Computed values

HSE06 ΔSCF on r²SCAN+rVV10 geometries run on amorphous HfO2 with 6.7 OH groups/nm², F atom (in CHF2; bonded to C, and to Hf of the surface) of reacted CF2 (turned into CHF2 (with H from the slab, on Hf and O)), 0.84 nm⁻² coverage (remark: its lab check passed, but had no case like this; one small patch, and a learned potential made the glass; other products may be lower) finished: core-level F 1s binding energy (from the vacuum level of the adsorbate-free surface, calibrated to one measured line) = 690.89 eV
PBEsol ΔSCF on r²SCAN+rVV10 geometries run on AlN(0001) with 3/4 ML of F (1 ML = one per top-layer Al atom), surface F atom (bonded to Al; level with the adsorbate-free surface's top heavy atom; one of 5 alike) beside intact adsorbed WF6, 1.00 nm⁻² coverage (remark: its lab check passed, but had no case like this; the slab has an unscreened polarization field; the slab's own field lowers the top's lines by roughly 0.55 eV against the substrate's; a bond of the surface opens) finished: core-level F 1s binding energy (from the vacuum level of the adsorbate-free surface, calibrated to one measured line) = 690.14 eV